First-principles data

Zr4WZn3 (space group P4/mmm), Ag substituting for Zn (next to 1 W, 5 Zn and 8 Zr), 1 in 12 by hybrid DFT (HSE06) → average DOS within approximately ±0.4 eV of the Fermi level 0.571 states/eV per atom